{"formula": "trinickel silicide (Ni3Si)", "sg": "Pm-3m, cubic", "case": "spin polarization neglected", "experiment": "Ni3Si (Pm-3m): band gap = 0 eV (metallic, no gap)", "xc": "r2SCAN meta-GGA", "computed energy gap [eV]": 0.00}
{"formula": "magnesium iron molybdenum oxide (MgFe4MoO8)", "sg": "C2/m, monoclinic", "xc": "r²SCAN+U", "computed energy gap [eV]": 0.49}
{"formula": "mercury palladium iodide (HgPdI3)", "sg": "P-1, triclinic", "xc": "HSE06 hybrid DFT", "computed energy gap [eV]": 1.09}
{"formula": "hafnium(IV) silicate (HfSiO4)", "sg": "I4_1/amd, tetragonal", "experiment": "HfSiO4 (amorphous): band gap = 6.0 eV", "xc": "HSE06 hybrid DFT", "computed energy gap [eV]": 7.27}
{"formula": "β-K2CO3", "sg": "C2/c", "xc": "HSE06 hybrid DFT", "computed energy gap [eV]": 5.79}
{"formula": "sodium manganese oxide (Na4Mn2O5)", "sg": "Fddd, orthorhombic", "xc": "r2SCAN meta-GGA", "computed energy gap [eV]": 1.98}
{"formula": "CuGaGeS4", "sg": "I-4", "xc": "HSEsol", "computed energy gap [eV]": 2.97}
{"formula": "AuBaSeF", "sg": "Cmme, orthorhombic", "xc": "HSE06 hybrid DFT", "computed energy gap [eV]": 2.37}
{"formula": "gamma-SnF2", "sg": "P41212", "xc": "HSE06+D3", "computed energy gap [eV]": 4.17}
{"formula": "lanthanum oxyselenide (La2O2Se)", "sg": "P-3m1, trigonal", "xc": "GGA-PBE", "computed energy gap [eV]": 2.41}
{"formula": "Ge2Te3", "sg": "Fdd2, orthorhombic", "xc": "HSE06 hybrid DFT", "computed energy gap [eV]": 1.71}
{"formula": "rock-salt protactinium mononitride", "xc": "r2SCAN meta-GGA", "computed energy gap [eV]": 0.00}
{"formula": "barium strontium silver phosphide (BaSr2Ag3P3)", "sg": "P6_3/mmc, hexagonal", "xc": "HSE06 hybrid DFT", "computed energy gap [eV]": 0.63}
{"formula": "barium lead chloride (BaPb2Cl6)", "sg": "P-6, hexagonal", "xc": "G0W0 with spin-orbit coupling", "computed energy gap [eV]": 4.93}
{"formula": "beta-trimagnesium diarsenide", "experiment": "Mg3As2 (cubic, Ia-3): band gap = 2.6 eV", "xc": "HSE06 hybrid DFT", "computed energy gap [eV]": 1.53}
{"formula": "palmierite-type Nb2Ba3O8", "sg": "R-3m, rhombohedral", "xc": "HSE06 hybrid DFT", "computed energy gap [eV]": 6.15}